First-principles data

Compound; Symmetry; System; Method; Remark; Result
AgLiMnS2; I-4m2; -; SevenNet-0 (machine-learned potential); not the ground state; lowest optical phonon frequency at Γ (imaginary shown as negative) -80.95 1/cm
Hg3Ga; P63/mmc; -; PBE; -; "lattice constant a 6.758 Å; c-axis length 5.051 Å; crystallographic density D_x 11.16 g cm⁻³; mean nearest-neighbor separation 3.169 Å"
WCrO6; P4/mmm; at 3 GPa; vdW-DF-cx; doubtful; cell volume per atom 12.6 A^3/atom
trigonal Si2CGe; P3m1, #156; -; PW91; -; electronic DOS in a window of about ±0.2 eV centered on the Fermi energy 0.207 states/eV per atom